First-principles data

We ran r2SCAN meta-GGA on Sr2Cu2Ga3 in C2/m and found that its CIELAB lightness L* is 80, its CIELAB a* is -1, its CIELAB yellow-blue coordinate b* is 14 and its chroma (C*ab) is 14.

When AlNi8Si2 in Immm is calculated with r2SCAN meta-GGA, the CIELAB lightness L* is 84, the CIELAB a* is -2, the CIELAB yellow-blue coordinate b* is 12 and the chroma (C*ab) is 12.

When ZnPt4Mg2Si3 in P-4m2 is calculated with r2SCAN meta-GGA, the CIELAB lightness L* is 82, the CIELAB a* is 0.00, the CIELAB yellow-blue coordinate b* is 4 and the chroma (C*ab) is 4.

When Rh4RuV in Cmmm is calculated with r2SCAN meta-GGA, the CIELAB lightness L* is 90, the CIELAB a* is 0.00, the CIELAB yellow-blue coordinate b* is 0.00 and the chroma (C*ab) is 1.